{"formula": "platinum interstitial in amorphous Pd₇₈Cu₆Si₁₆", "case": "initial guess: largest voids, structure relaxed, mean across sites", "xc": "PBEsol on r2SCAN geometries", "remark": "the same calculation in r2SCAN missed its lab check; a learned potential made the glass; other atoms move most in some hops; single hops understate the barrier to diffusion", "lowest single-hop migration barrier [eV]": 0.78}